First-principles data

| compound | symmetry | case | theory | remark | result |
|---|---|---|---|---|---|
| Bi12Ir4Ba | Im-3 | (110) face | r²SCAN+rVV10 | - | surface energy 0.88 J/m2 |
| ReHfN3 | Cmcm | (023) face | r²SCAN | perhaps lowered by a distortion | surface energy 1.35 J/m2 |
| Pd23Ba12B | P3m1 | - | r²SCAN | - | density 8.71 g/cm³; energy above competing phases 47 meV/atom; cohesive energy 4.06 eV/atom; states at Fermi level 0.24 per eV per atom |
| Ge3I4Br2 | P-3m1 | - | r²SCAN+rVV10 | - | formation energy -0.38 eV/atom |
| OsAlLaBaSiO3 | P4/nmm | - | r²SCAN | - | shear modulus 66 GPa; Young's modulus 170 GPa |
| Cu5NiCa6As6 | P-62m | - | HSE | - | net magnetic moment 0.02 μB/atom |
| Cu4Al4PSe6Br | F-43m | - | GGA-PBEsol | - | theoretical least direct gap 0.90 eV |
| AlPd7 | Fm-3m | - | r²SCAN | - | volume 14.7 Å³/atom |
| Y2V2Si3O12 | I41/acd | - | r²SCAN+U+rVV10 | - | density 4.32 g/cm³; energy above competing phases 30 meV/atom |
| Y2Te2O7 | P2/c | - | r²SCAN | - | static dielectric constant 16.5 |
| SnBi2Tl2O6 | P-3 | - | r²SCAN+rVV10 | - | volume 19.0 Å³/atom |
| Pt2Re | P63/mmc | (0001) face | RPBE | - | adsorption energy of H by RPBE -0.26 eV; adsorption energy of CO by RPBE -1.19 eV; adsorption energy of H less that of CO by RPBE 0.93 eV |